Simulation summary

According to r2SCAN, Zn6SSe2Te3 [Pmm2, orthorhombic] (remark: without LO-TO splitting) has a top optical phonon of 289 cm⁻¹.